DFT results

DD-PBE0 on HSE06 geometries predicts that interstitial Ge in diamond cubic Si in Fd-3m (charge +1, spin 1/2, about C3v symmetry, nucleus: Si with 4 Si at 2.35 to 2.41 Å, 2.97 Å from the atom with the most spin, mean of 3 alike) (remark: this charge is never the stable one; probably depends on the cell's size; the isotropic part lacks core polarization) has an isotropic ²⁹Si hyperfine coupling a of -12.6 MHz and an axial ²⁹Si hyperfine coupling b (A∥ = a + 2b) of -0.96 MHz.